Computed values

shorted capacitor of tetragonal (P42/nmc) ZrO2 (100) between RuAl(110) electrodes, 8 cation planes thick, clamped to the polar phase's lattice, pseudocubic indices, fourfold axis in the plane along the polar phase's long axis, CsCl-type RuAl strained to fit the film, abrupt single-domain model by r2SCAN+rVV10 (remark: not checked against measurements) -> energy relative to the same capacitor with the film in the polar phase 23 meV per formula unit, interface and electrostatic-field part of the energy difference from the polar capacitor -0.10 J/m2
a shorted capacitor of monoclinic (P21/c) Hf0.5Zr0.5O2 (001) between Ir(110) electrodes, 8 cation planes thick, ordered alloy, clamped to the polar phase's lattice, twofold axis a along the polar phase's long axis, fcc Ir strained to fit the film, abrupt single-domain model by r2SCAN+rVV10 (remark: not checked against measurements) -> energy relative to the same capacitor with the film in the polar phase -18 meV per formula unit, interface and electrostatic-field part of the energy difference from the polar capacitor 0.15 J/m2